DFT results

r²SCAN+rVV10 run on Bi/Ta co-substituted rutile TiO2 (1 Bi and 1 Ta per 16 f.u., each replacing one Ti), space group P1, lowest-energy configuration sampled, fully relaxed at zero pressure, a ≤ b in the parent rutile frame (remark: this method missed its lab check; the rutile cell can't hold a distortion that may lower it; functionals disagree on how polar it is; the cell is polar, so this may be a frozen ferroelectric's response; undoped rutile TiO2 comes out much too soft) finished: soft phonon frequency for polarization along a = 29 cm-1, soft-mode wavenumber along b = 29 cm-1, soft-mode frequency along the c axis = 43 cm-1, fractional soft-mode contribution to ε_ion along a = 0.19, fraction of the b-axis ionic permittivity due to the soft mode = 0.20, soft-mode share of the c-axis lattice permittivity = 0.35
DFT-LDA run on rutile cell of 16 TiO2 formula units with 1 Ti replaced with Lu and 1 H inserted interstitially, space group P1, lowest-energy configuration sampled, fully relaxed at zero pressure, a ≤ b in the parent rutile frame (remark: the same calculation in r2SCAN+rVV10 missed its lab check; the rutile cell can't hold a distortion that may lower it; the cell is polar, so this may be a frozen ferroelectric's response; undoped rutile TiO2 comes out much too soft) finished: soft phonon frequency for polarization along a = 151 cm-1, soft-mode wavenumber along b = 64 cm-1, soft-mode frequency along the c axis = 66 cm-1, fractional soft-mode contribution to ε_ion along a = 0.37, fraction of the b-axis ionic permittivity due to the soft mode = 0.11, soft-mode share of the c-axis lattice permittivity = 0.14
DFT (PBEsol) run on TiO2 in the rutile structure with Dy on 1 of the Ti sites and F on 1 of the O sites in 16 formula units, lowest-energy arrangement identified, zero stress, space group Cm (No. 8), axes of the ideal rutile cell with a ≤ b (remark: the same calculation in r2SCAN+rVV10 missed its lab check; the rutile cell can't hold a distortion that may lower it; the cell is polar, so this may be a frozen ferroelectric's response; undoped rutile TiO2 comes out much too soft) finished: soft phonon frequency for polarization along a = 61 cm-1, soft-mode wavenumber along b = 61 cm-1, soft-mode frequency along the c axis = 54 cm-1, fractional soft-mode contribution to ε_ion along a = 0.53, fraction of the b-axis ionic permittivity due to the soft mode = 0.56, soft-mode share of the c-axis lattice permittivity = 0.54
r²SCAN+rVV10 run on V/Li co-substituted rutile TiO2 (3 V and 1 Li per 16 f.u., each replacing one Ti), space group P1, lowest-energy configuration sampled, fully relaxed at zero pressure, a ≤ b in the parent rutile frame (remark: this method missed its lab check; functionals disagree on whether it's polar; the cell is polar, so this may be a frozen ferroelectric's response; undoped rutile TiO2 comes out much too soft) finished: soft phonon frequency for polarization along a = 27 cm-1, soft-mode wavenumber along b = 27 cm-1, soft-mode frequency along the c axis = 88 cm-1, fractional soft-mode contribution to ε_ion along a = 0.74, fraction of the b-axis ionic permittivity due to the soft mode = 0.75, soft-mode share of the c-axis lattice permittivity = 0.26
DFT (PBEsol) run on perovskite superlattice with SrTiO3 and SrZrO3 layered parallel to the (001) plane, 3/1 period, free-standing, monoclinic Pc, a_pc ≤ b_pc (remark: the same calculation in r2SCAN+rVV10 missed its lab check; the cell is polar, so this may be a frozen ferroelectric's response; omits the quantum motion that keeps real SrTiO3 non-polar) finished: soft phonon frequency for polarization along a = 29 cm-1, soft-mode wavenumber along b = 29 cm-1, soft-mode frequency along the c axis = 110 cm-1, fractional soft-mode contribution to ε_ion along a = 0.27, fraction of the b-axis ionic permittivity due to the soft mode = 0.27, soft-mode share of the c-axis lattice permittivity = 0.12
DFT-LDA run on perovskite BaTiO3 with 2 In for Ti and 1 O vacancy in 8 formula units, lowest arrangement found, stress-free, space group P1, pseudocubic axes a ≤ b ≤ c (remark: the same calculation in r2SCAN+rVV10 missed its lab check; the cell is polar, so this may be a frozen ferroelectric's response) finished: soft phonon frequency for polarization along a = 151 cm-1, soft-mode wavenumber along b = 210 cm-1, soft-mode frequency along the c axis = 103 cm-1, fractional soft-mode contribution to ε_ion along a = 0.12, fraction of the b-axis ionic permittivity due to the soft mode = 0.32, soft-mode share of the c-axis lattice permittivity = 0.13
r²SCAN+rVV10 run on perovskite SrZrO3 with 1 In for Zr and 1 Nb for Zr in 8 formula units, lowest arrangement found, stress-free, space group P-1, pseudocubic axes a ≤ b ≤ c (remark: this method missed its lab check) finished: soft phonon frequency for polarization along a = 110 cm-1, soft-mode wavenumber along b = 95 cm-1, soft-mode frequency along the c axis = 205 cm-1, fractional soft-mode contribution to ε_ion along a = 0.21, fraction of the b-axis ionic permittivity due to the soft mode = 0.19, soft-mode share of the c-axis lattice permittivity = 0.18